First-principles data

With DFT-PBEsol, we obtain for Co (P63/mmc) (in shear on (11-22) along [-1-123], other stresses relaxed) a d(Co–Co) (most elongated Co–Co bond, shear strain γ = 0%) of 2.440 Å, a d(Co–Co) (most elongated Co–Co bond, shear strain γ = 1.4%) of 2.455 Å, a d(Co–Co) (most elongated Co–Co bond, shear strain γ = 3.5%) of 2.480 Å, a d(Co–Co) (most elongated Co–Co bond, shear strain γ = 7%) of 2.529 Å, a d(Co–Co) (most elongated Co–Co bond, shear strain γ = 10.5%) of 2.588 Å and a d(Co–Co) (most elongated Co–Co bond, shear strain γ = 12.2%) of 2.621 Å.